Calculations on an extra He atom in amorphous Ti42Si8N50 (mean over cells, no tunneling) with RPBE + harmonic transition-state theory on rescaled r²SCAN geometries and vibrations (remark: not checked against measurements; a cell of the glass isn't fully settled; the settled glass's own saddles weren't calculated, which makes the barrier unsure; a most stable site has a host atom moved to another place, and a lower one may have been missed; mostly host atoms move at a saddle, so the prefactor is poor; for H in metallic glasses such barriers are mostly above the measured ones; a learned potential made the glass; may be off by several orders of magnitude) yield a diffusion coefficient at 25 °C as log₁₀(D/(m²/s)) of -43.1, a diffusion coefficient at 100 °C as log₁₀(D/(m²/s)) of -35.9 and a diffusion coefficient at 400 °C as log₁₀(D/(m²/s)) of -23.0. With r²SCAN+rVV10, we obtain for a wurtzite-type Zn0.67Mg0.33O(0001) capacitor with Al-terminated RuAl(001) electrodes at zero bias (RuAl of CsCl structure type constrained to the film's in-plane cell, ordered alloy 8 cationic layers thick with minority cations along zigzag chains, one domain, sharp interfaces) (remark: not checked against measurements; the electrode is strained by up to 5.9%) a mid-film strain along the film normal, referenced to bulk with identical in-plane lattice constants of -0.1 %. Calculations on O interstitial near the m-HfO2(001)/a-SiO2 interface (at a depth of 0.1 Å from interface 1 in m-HfO2, coordination 1 O at q = +2, 2 Si at q = -2) with HSE06 (remark: one site in one model; a metastable level; includes a wider rearrangement of the stack; the defect moves or rebonds away from this site; not converged with the cell's size; its depth differs with its charge; this method missed its lab check; includes rebonding) yield an unrelaxed (vertical) level for charge +1→0, measured up from the VBM of monoclinic HfO2 of 5.29 eV, a reorganization energy in the final charge state, q = +1 → 0 of 3.92 eV and a mass-weighted atomic displacement on charge capture or emission, ΔQ (+1/0) of 27.1 amu^½ Å. Calculations on nickel interstitial in amorphous SiBCN with 8% hydrogen (charge -1 e, most stable site in each amorphous cell, cell-averaged) with r2SCAN (remark: the glass is a bond-switching model; the guest binds to a flaw of the glass in some cells) yield a Ni Bader charge of 0.14 e and a N↑ − N↓ of 1 μ_B.